Calculated properties

- amorphous SiO₂ with a surface OH density of 4.1 nm⁻², C atom (in a molecule with no bond to the surface; bonded to 2 O and C) of intact adsorbed acetic acid, adsorption density 0.69 nm⁻²: r²SCAN+rVV10 (remark: one small patch, and a learned potential made the glass; the surface is metastable, as it has a lower form) minimum bond distance r_min(C–O) 1.23 Å, distance from C to its farthest bonded O neighbor 1.32 Å, length of the C–C bond 1.49 Å, z coordinate relative to the highest non-hydrogen atom of the slab without adsorbate -0.5 Å
- gaseous propionic acid (EtCOOH), C atom (bonded to 2 O and C), isolated molecule: r²SCAN+rVV10 minimum bond distance r_min(C–O) 1.20 Å, distance from C to its farthest bonded O neighbor 1.36 Å, length of the C–C bond 1.50 Å
- Si₀.₅Ge₀.₅(100) with every Si–Ge dimer saturated by OH (on Si) and H (on Ge), adjacent dimers in a row oppositely oriented, C atom (in C2H4O2; bonded to 2 O and C, and to Ge of the surface) of reacted acetic acid (inserted into a surface Ge-Si bond), adsorption density 0.82 nm⁻²: r²SCAN+rVV10 (remark: one random arrangement of the alloy; other products may be lower) minimum bond distance r_min(C–O) 1.40 Å, distance from C to its farthest bonded O neighbor 1.43 Å, length of the C–C bond 1.51 Å, adsorbate–surface C–Ge bond length 2.03 Å, z coordinate relative to the highest non-hydrogen atom of the slab without adsorbate 0.0 Å
- bare C54-TiSi2(001), C atom (bonded to 2 O and C, and to Si of the surface) of intact adsorbed CF3COOH, coverage 0.64 per nm²: r²SCAN+rVV10 (remark: the thin slab distorts; the surface is metastable, as it has a lower form) minimum bond distance r_min(C–O) 1.40 Å, distance from C to its farthest bonded O neighbor 1.45 Å, length of the C–C bond 1.52 Å, adsorbate–surface C–Si bond length 1.99 Å, z coordinate relative to the highest non-hydrogen atom of the slab without adsorbate 1.7 Å
- gaseous pivalic acid (tBuCOOH), C atom (bonded to 2 O and C), isolated molecule: r²SCAN+rVV10 minimum bond distance r_min(C–O) 1.20 Å, distance from C to its farthest bonded O neighbor 1.36 Å, length of the C–C bond 1.52 Å
- Si(100)-(2×1), with one OH and one H on each dimer, and every OH on the same side of the row, C atom (in C2H4O2; bonded to 2 O and C, and to Si of the surface) of reacted acetic acid (inserted into a surface Si-Si bond), coverage 0.85 per nm²: r²SCAN+rVV10 (remark: other products may be lower) minimum bond distance r_min(C–O) 1.41 Å, distance from C to its farthest bonded O neighbor 1.42 Å, length of the C–C bond 1.52 Å, adsorbate–surface C–Si bond length 1.95 Å, z coordinate relative to the highest non-hydrogen atom of the slab without adsorbate 0.0 Å